DFT results

VO2 in P42/mnm, on the lattice of SnO2
functional: LDA
mean distance to the nearest neighbour: 2.030 Å
mean distance from the V site to its 6 nearest neighbours: 2.052 Å

TaNb3C3 in R3m, +1.5% biaxial strain in the (0001) plane, other dimensions held
functional: PBE
mean distance to the nearest neighbour: 2.217 Å
shortest distance from Ta to its first shell of neighbours: 2.162 Å
longest distance from Ta to its first shell of neighbours: 2.162 Å